Computed values

rSCAN gives a sheet of BiSbSeTe₂ (R3m, #160) (3 ML) (remark: doubtful) an electron affinity of 4.5 eV.
GGA-PBEsol gives Ir substituting for Pt in Pt2Si (I4/mmm) (1 in 16) a substitution energy E_sub of 0.1 eV.
GGA-PBEsol gives Sn3GeTe2Se2 (Cm) a mass density of 6.254 g/cc, a mean NN distance of 2.839 Å, a length of lattice vector a of 8.554 Å, a unit-cell parameter b of 8.514 Å, a length of lattice vector c of 6.139 Å and an angle between the a and c axes of the conventional cell of 90.21 °.
HSE06@PBE predicts that a sheet of ordered Sn₀.₅Ge₀.₅Bi₂Te₄ (C2/m, #12) (2 ML) has an electron affinity of 4.2 eV.
GGA-PBEsol gives V₂HfSi(110) surface (Fm3̄m, #225) (film thickness 6.5 Å) (remark: doubtful) a density of states N(E) averaged over approximately EF ± 0.2 eV of 1.488 states/eV per atom.
LAK predicts that a neutral K vacancy in K2HCl (R-3m) (28-atom cell) has a net spin magnetization integrated over the cell of 1 Bohr magnetons and a largest atomic spin magnetic moment of 0.089 Bohr magnetons.
PET-MAD-S 1.6 (machine-learned potential) gives TiP(112̄0) surface (P6₃/mmc, #194) (film thickness 3.5 Å) a surface energy σ of 1.3 J m-2.
LAK gives Ta₃Hf₂C₅ (Cm, #8) a calculated band gap of 0.0 eV.